compound	space group	case	functional	50% quantile of the κL-weighted phonon frequency distribution [1/cm]	90% quantile of the κL-weighted phonon frequency distribution [1/cm]
MgSnO3	R3c	at 300 K	r²SCAN	77	154